Calculated properties

DFT-LDA run on monoclinic Ge₆SSe₃Te₂ [#12], under an applied pressure of 4.5 GPa finished: calculated bandgap energy = 0.00 eV
HSE06@PBE run on lonsdaleite (C) [P63/mmc], -2% biaxial strain in the (0001) plane finished: calculated bandgap energy = 4.13 eV [measured: unstrained C (diamond, Fd-3m): band gap 5.45 eV (298 K)]